r²SCAN+D3(BJ) gives the Ir_{Al}[0] defect in Al₃GeIrSnY₃ [P3] (calculated in a cell of 27 atoms) a DOS near EF (about ±0.4 eV) of 0.313 states/eV per atom. r2SCAN meta-GGA gives palladium phosphide (Pd₂P) [Cmc2₁] a DOS near EF (about ±0.4 eV) of 0.319 states/eV per atom.